Simulation summary

## non-crystalline GeSe₂, one HCl molecule, at the bottleneck of one simulation cell, centered 2.19 Å from the nearest atom of the unperturbed glass, shortest guest–host contact H···Se 2.04 Å
r2SCAN+rVV10 results
remark: a learned potential made the glass
hopping distance for the barrier crossing: 5.2 Å
largest net host-atom displacement for the hop across the barrier: 1.4 Å
single-jump Ea from the less stable side (coarser settings): 0.02 eV
single-jump Ea from the more stable side (coarser settings): 0.79 eV

## amorphous GeS2, one NH3 molecule, at one cell's bottleneck, in a ring of 9 Ge and 9 S atoms, centred 2.21 Å from the nearest atom of the undisturbed glass, closest contact N to Ge 2.17 Å
r2SCAN+rVV10 results
remark: a learned potential made the glass; a lower path may be missing; the top is approximate, as no saddle converged
hopping distance for the barrier crossing: 4.7 Å
largest net host-atom displacement for the hop across the barrier: 1.1 Å
single-jump Ea from the less stable side (coarser settings): 0.05 eV
single-jump Ea from the more stable side (coarser settings): 0.37 eV

## non-crystalline TiSi₂O₆, one HCl molecule, at one cell's bottleneck, in a ring of 1 Ti, 7 Si and 8 O atoms, centred 1.75 Å from the nearest atom of the undisturbed glass, closest contact H to O 1.73 Å
r2SCAN+rVV10 results
remark: a learned potential made the glass; for the intact gas, which may also react with the glass
hopping distance for the barrier crossing: 6.1 Å
largest net host-atom displacement for the hop across the barrier: 0.6 Å
single-jump Ea from the less stable side (coarser settings): 1.28 eV
single-jump Ea from the more stable side (coarser settings): 1.82 eV

## non-crystalline Zr₂Al₂O₇, one Ne atom, at one cell's bottleneck, in a ring of 4 Al, 1 Zr and 5 O atoms, centred 0.91 Å from the nearest atom of the undisturbed glass, closest contact Ne to O 2.24 Å
r2SCAN+rVV10 results
remark: a learned potential made the glass; bonds of the glass change
hopping distance for the barrier crossing: 3.9 Å
largest net host-atom displacement for the hop across the barrier: 1.4 Å
single-jump Ea from the less stable side (coarser settings): 0.37 eV
single-jump Ea from the more stable side (coarser settings): 2.13 eV

## SiN:H (Si-rich, amorphous, H content 13 at.%, model Si₅₂N₅₆H₁₆), one Ar atom, at one cell's bottleneck, in a ring of 6 Si and 4 N atoms, centred 1.83 Å from the nearest atom of the undisturbed glass, closest contact Ar to N 2.42 Å
r2SCAN+rVV10 results
remark: the glass is a bond-switching model
hopping distance for the barrier crossing: 5.7 Å
largest net host-atom displacement for the hop across the barrier: 1.4 Å
single-jump Ea from the less stable side (coarser settings): 1.99 eV
single-jump Ea from the more stable side (coarser settings): 2.66 eV

## amorphous LaAlO3, one Ar atom, at one cell's bottleneck, in a ring of 3 Al, 2 La and 5 O atoms, centred 1.95 Å from the nearest atom of the undisturbed glass, closest contact Ar to O 2.56 Å
r2SCAN+rVV10 results
remark: a learned potential made the glass; bonds of the glass change
hopping distance for the barrier crossing: 3.1 Å
largest net host-atom displacement for the hop across the barrier: 0.7 Å
single-jump Ea from the less stable side (coarser settings): 0.60 eV
single-jump Ea from the more stable side (coarser settings): 0.86 eV

## non-crystalline As₂Se₃, one H2 molecule, at the bottleneck of one simulation cell, centered 2.31 Å from the nearest atom of the unperturbed glass, shortest guest–host contact H···Se 2.45 Å
r2SCAN+rVV10 results
remark: a learned potential made the glass; a lower path may be missing
hopping distance for the barrier crossing: 1.8 Å
largest net host-atom displacement for the hop across the barrier: 0.5 Å
single-jump Ea from the less stable side (coarser settings): 0.04 eV
single-jump Ea from the more stable side (coarser settings): 0.05 eV

## non-crystalline La₂Si₂O₇, one N2 molecule, at one cell's bottleneck, in a ring of 2 La, 3 Si and 5 O atoms, centred 0.7 Å from the nearest atom of the undisturbed glass, closest contact N to O 2.47 Å
r2SCAN+rVV10 results
remark: a learned potential made the glass; bonds of the glass change
hopping distance for the barrier crossing: 5.3 Å
largest net host-atom displacement for the hop across the barrier: 0.3 Å
single-jump Ea from the less stable side (coarser settings): 1.65 eV
single-jump Ea from the more stable side (coarser settings): 2.29 eV

## non-crystalline Nb₂O₅, one H2O molecule, at one cell's bottleneck, in a ring of 8 Nb and 8 O atoms, centred 2.13 Å from the nearest atom of the undisturbed glass, closest contact H to O 1.68 Å
r2SCAN+rVV10 results
remark: a learned potential made the glass; for the intact gas, which may also react with the glass; the energy may include a settling of the glass; a lower path may be missing
hopping distance for the barrier crossing: 2.5 Å
largest net host-atom displacement for the hop across the barrier: 1.1 Å
single-jump Ea from the less stable side (coarser settings): 0.50 eV
single-jump Ea from the more stable side (coarser settings): 0.52 eV